Computed values

Compound, Space group, System, experiment, Method, Result
YScTaNbO8, P2, +2% uniaxial strain parallel to [100], -, DFT-PBEsol, average volume per atom 11.9 Å3/atom
ordered W0.5Mo0.5AsBr, P3m1, -1% equibiaxial strain in (0001), -, GW (G0W0@PBEsol), theoretical E_gap 0.85 eV
Sb2Te3, R-3c, +2% uniaxial strain parallel to [1-100], "Sb2Te3 (phase not stated): band gap = 0.3 eV (approximate value, p-type)", TM, theoretical E_gap 0.00 eV
ordered GaSn0.5Ge0.5SbTe4, Pm, -, -, DFT (LDA), theoretical E_gap 0.00 eV